Computed values

According to r2SCAN molecular dynamics, a recoiling As atom in AlAs (space group F-43m) (bonded to 4 Al, 144-atom cell at 0 K, kicked along [1 0.08 0.09], 55° from pointing at a bonded neighbour, on a line that passes 1.5 Å from the Al atom 4.5 Å ahead) (remark: not checked against measurements; from the kinematics of one head-on collision with a free atom) has a minimum H ion energy to give the threshold recoil (for any lasting damage) of 261 eV, a minimum He ion energy to give the threshold recoil (for any lasting damage) of 71.1 eV, a minimum B ion energy to give the threshold recoil (for any lasting damage) of 31.1 eV, a minimum F ion energy to give the threshold recoil (for any lasting damage) of 21.2 eV, a minimum Ar ion energy to give the threshold recoil (for any lasting damage) of 15.1 eV and a minimum As ion energy to give the threshold recoil (for any lasting damage) of 13.7 eV.
At the r2SCAN on r2SCAN+rVV10 geometries level, 2H-WS2:Sb (P63/mmc, 6.25% S-site substitution, [Sb] = 2.3×10²¹ cm⁻³) (bulk layered crystal, periodic array of neutral dopants, at the undoped r2SCAN+rVV10 lattice, no spin-orbit coupling) (remark: not checked against measurements; its carriers are neither clearly free nor bound) shows a calculated change in the band gap on doping (between the host-like band edges) of -0.160 eV.
According to rev-vdW-DF2, MoS2 (space group P63/mmc) (2H polytype, in tension along [10-10], other stresses relaxed) (remark: not checked against measurements) has an engineering tensile strain at the peak stress of 27.5 %.
According to r2SCAN on HSE06 geometries, the O-vacancy pair (ON–VB) in cubic BN (charge +1, spin 3/2, about C3v symmetry, nucleus: N with 4 B at 1.57 Å, 2.41 Å from the atom with the most spin, mean of 3 alike) (remark: a state with opposed spins is lower; not HSE06's ground state) has a quadrupole coupling eQVzz/h of ¹⁴N of 0.40 MHz and a net spin on the atom (in its Voronoi cell) of 0.061 electrons.
At the optB88-vdW//rev-vdW-DF2 level, the surface reaction CH3CH2OH* → CH3CH2O* + H* over Mo(110) in the presence of 2.3 adsorbed acac groups per nm² (1.75 nm² cell, acac: acetylacetonate) (remark: the same calculation in rev-vdW-DF2 missed its lab check on clean surfaces' barriers; the layer has a lower arrangement that the search missed; the barrier may be too high, as the path starts above the reactants' lowest state; the clean surface's cell may differ in width) shows an energy of the transition state less that on the clean surface, both relative to the gas of 0.43 eV.
At the HSE06 (partly with r2SCAN force constants) + T-matrix and Boltzmann transport level, interstitial H in monoclinic ZrO2 (space group P21/c) (charge +1, no free-carrier scattering, 1e20 defects/cm³, axes a < b < c) (remark: the same calculation in r2SCAN missed its lab check on dopants that give free carriers; the defect's scattering is probably a little low; the host's anharmonic force constants fit less well than usual) shows a lattice thermal conductivity at 300 K (along b) of 11.3 W/(m K).
According to PBEsol, the band of the bend of OH bonded to two Hf (the 2nd highest in wavenumber of 4 such; one mode per cell) at the reacting site after the step O-H* + Si(nPr)Cl3 → O-Si(nPr)Cl2* + HCl on hydroxylated (-111)-oriented monoclinic HfO2 surface with 2.3 × 10¹⁴ terminal and 2.3 × 10¹⁴ bridging OH per cm² (1.3 nm² cell) (remark: not checked against measurements; the product may have lower forms; rough, from few k-points) has an infrared intensity (per cell, summed over both in-plane directions) of 110 km/mol.
At the r2SCAN level, an O atom (bonded to 2 In and 2 Zn; to 1 In and 2 Zn without the defect; 3.88 Å from the defect) at an O vacancy holding one H (charge +1; as H on metal; the missing O was bonded to 1 In and 3 Zn; nearest metals In at 1.8 Å, Zn at 2.1 Å, Zn at 2.2 Å, Zn at 2.2 Å and In at 3.3 Å) in amorphous In-Zn oxide (In:Zn = 1:3) (remark: such values missed their lab check; a learned potential made the glass) shows a quadrupole coupling C_Q of ¹⁷O of -1.79 MHz and a field-gradient asymmetry η of 0.39.
According to optB88-vdW//rev-vdW-DF2, the reaction Ru(tmm)(CO)3* → Ru(tmm)(CO)2* + CO* on Ru(10-15) precovered with 8.9 CO per nm² (1.69 nm² cell, tmm: trimethylenemethane) (remark: the same calculation in rev-vdW-DF2 missed its lab check on clean surfaces' barriers) has an energy of the transition state relative to the gas-phase reactant of -2.39 eV.
At the harmonic transition-state theory on RPBE//rev-vdW-DF2 level, the reaction Ti(N(CH3)2)3(Cp)* → Ti(cyclo[CCHCHCHCH])(N(CH3)2)3* + H* on Si-terminated C54-TiSi2(111) shows a log10 of the reaction probability per collision from the gas (300 °C) of -23.6.
At the HSE06 level, H interstitial in the interfacial region of amorphous Al2O3 on the (-201) surface of β-Ga2O3 (0.2 Å into the β-Ga2O3 from interface 1, bonded to 1 O at charge +1, bonded to 3 Al at charge -1) (remark: one site in one model; one charge is only metastable; this method missed its lab check; includes rebonding) shows a vertical level above valence band of β-Ga2O3 (charge 0 to +1) of 1.66 eV, a relaxation energy after the vertical transition (charge 0 to +1) of 4.24 eV and a mass-weighted displacement ΔQ between the charge states (+1/0) of 4.5 amu^½ Å.
At the r2SCAN level, O diffusion along the Σ13 (431)[-111] symmetric tilt grain boundary in fcc Cu (remark: this method missed its lab check) shows an energy of the substitutional O above the most stable state of O there of 0.00 eV and an energy of the interstitial O above the most stable state of O there of 0.16 eV.
According to r2SCAN, a Zn atom (bonded to 5 O; 3.96 Å from the defect) at an O vacancy holding two H (charge +2; as one H on metal and a hydroxyl; the missing O was bonded to 3 In; nearest metals In at 2.0 Å, In at 2.1 Å, In at 2.3 Å, Zn at 3.4 Å and In at 3.6 Å) in a-InZnO (In:Zn = 5:1) (remark: not checked against measurements; a learned potential made the glass; without the cell's charged background, about 0.2 eV higher per unit of positive charge; with the core hole its sign may differ) has an initial-state Zn 1s binding-energy shift (relative to its element's mean in the defect-free film) of -0.07 eV and an initial-state Zn 1s binding-energy shift (relative to the same atom without the defect) of 0.17 eV.
According to rev-vdW-DF2, CO adsorbed on silicon-terminated RhSi(011) with the MnP structure (lattice axes b < a < c) and a precoverage of 3.8 Cl per nm² (1.58 nm² cell) has a shortest bond from adsorbate C to surface Rh of 1.96 Å and a C-O bond length within the adsorbate of 1.16 Å.
At the optB88-vdW on rev-vdW-DF2 geometries level, an ordered monolayer of the alcohol C4H10O (R-OH → RO* + H*, R = butyl, H* on a surface anion) on bare MgO(100) (3.25 molecules per nm², 2 per cell) (remark: this kind of calculation missed its lab check; such changes were mostly too negative; protons moved, so the layer isn't quite the equation's product) shows a change in work function on coating (the step in the vacuum level, with no band bending) of -0.05 eV.
According to RPBE on r2SCAN geometries, Cd dissolved in Au (space group Fm-3m) (remark: the same calculation in r2SCAN missed its lab check on differences between solutes) has an equilibrium activation energy of diffusion by vacancies, from its most stable site of 0.69 eV.
At the ωB97M-V/SMD//B3LYP-D4 level, the first transition state in the aqueous cleavage of the Ge-O bond of Ge(OH)3-OSiH3 (a cluster model of SiGe's oxide) by HF2⁻ (6 further explicit waters, etchant at 1 mol/L, associative path; at this point: Ge-F forms) shows a Ge-O Wiberg bond order (bond to the leaving group) of 0.68, an intrinsic atomic orbital charge on the central Ge of 1.75 e, an intrinsic atomic orbital charge on the leaving O of -1.00 e and a Ge-F Wiberg bond order (forming bond) of 0.16.
At the ωB97M-V//r2SCAN+rVV10 level, the ligand transfer F* + GaCl3 → Cl* + GaFCl2, which hands Cl to a top La atom (originally bonded to 9 F) on LaF3 (0001) (1.33 nm² cell) (remark: r2SCAN+rVV10 missed its lab check on barriers; a higher saddle may lie on the way; a lower path may exist; a more strongly bound state lies off this path) shows an overall barrier (largest rise from any state to a later one, desorption included) of 1.90 eV.
At the r2SCAN level, the recoil ejection of SiF2 from the surface of rearranged form of amorphous Si3N4 with NH2 and NH, then modified (added HF: 6.9 per nm²) (kick along the outward normal to the group SiF2 as a whole, which has 2 Si-N bonds to the surface and whose Si lies 3.41 Å below the highest atom, 1.16 nm² cell at 0 K) (remark: a learned potential made the glass) shows a mean length of its Si-N bonds to the surface (before the kick) of 1.69 Å, a mean Si-F bond length within the group (before the kick) of 1.58 Å, a total Bader charge of the group (before the kick) of 1.49 e, a Bader charge of the kicked Si (before the kick) of 3.18 e and a mean Bader charge of the N bonded to it (before the kick) of -2.15 e.
At the HSE06 on r2SCAN geometries level, an O atom (bonded to 2 Ga and 1 Zn; 3.58 Å from the defect) at interstitial H (charge +1; as a hydroxyl; nearest metals Zn at 2.3 Å, Zn at 2.4 Å, Ga at 2.6 Å, Zn at 2.7 Å and Zn at 3.1 Å) in a-GaZnO (Ga:Zn = 1:2) (remark: such values missed their lab check; a learned potential made the glass; includes a lasting rearrangement of the glass) shows a quadrupole coupling C_Q of ¹⁷O of 4.13 MHz.
According to rev-vdW-DF2, H transfer to the surface (Si3H8* → SiH3SiHSiH3* + H*) on the Si-terminated Mo3Si(110) slab with a preadsorbed Br layer of 7.4 atoms nm⁻² (1.35 nm² cell) (remark: this method missed its lab check on clean surfaces' barriers; the layer rearranges into a higher form than its reference, and a lower one may exist; the saddle has no imaginary mode on a rigid slab) has a reverse activation barrier from the separately adsorbed products of 0.31 eV.
According to PBEsol on rescaled r2SCAN geometries, an isolated 0.47 nm thick (112) slab of Al3Hf (space group I4/mmm) (D022 structure, 2 atomic layers, 300 K, current along [1-10]) (remark: not checked against measurements) has a ballistic conductance per width (Fermi level shifted by -0.2 eV) of 3.54 G₀/nm, a ballistic conductance per width (Fermi level shifted by -0.1 eV) of 2.83 G₀/nm, a ballistic conductance per width (Fermi level shifted by +0.1 eV) of 2.47 G₀/nm and a ballistic conductance per width (Fermi level shifted by +0.2 eV) of 2.58 G₀/nm.
According to transition-state theory on HSE06-D3(BJ)//r2SCAN+rVV10, the reaction Bi (second layer) + Si (top layer) → Bi (top layer) + Si (second layer) (direct exchange between the top two layers; the two bonded atoms swap places directly, with no adatom or vacancy to help) on clean Si(001)-2×1 with +3.0% in-plane biaxial strain (2.51 nm² cell) (remark: not checked against measurements; a bare dimer is flat rather than buckled in some state; its electronic state is in doubt; on this stretched face a flat dimer may be lower) has a log10 of the rate constant of crossing the barrier in s⁻¹ (from an intermediate, 400 °C) of 7.3, a log10 of the rate constant of crossing the barrier in s⁻¹ (from an intermediate, 600 °C) of 8.6, a log10 of the rate constant of crossing the barrier in s⁻¹ (from an intermediate, 800 °C) of 9.5 and a log10 of the rate constant of crossing the barrier in s⁻¹ (from an intermediate, 1000 °C) of 10.0.
At the LC-ωPBE-D3(BJ)/SMD//B3LYP-D4 level, rupture of the Hf-O bond in Hf(OH)3-OAl(OH)2(H2O), a doped or mixed HfO2 cluster model, by HCl (aq) (3 further explicit waters, etchant at 1 mol/L, its parts already together, direct path with no adduct) (remark: this method missed its lab check; includes the metal's uptake of water; the metal may hold too few waters; forms with a further bridge, which can be much lower, were left out) shows a Gibbs energy of the reactant complex relative to the separated reactants (25 °C) of -99.7 kJ/mol, a Gibbs energy of the transition state relative to the separated reactants (Hf-Cl forms and Hf-O breaks, 25 °C) of -49.4 kJ/mol and a Gibbs energy of the product complex relative to the separated reactants (25 °C) of -97.8 kJ/mol.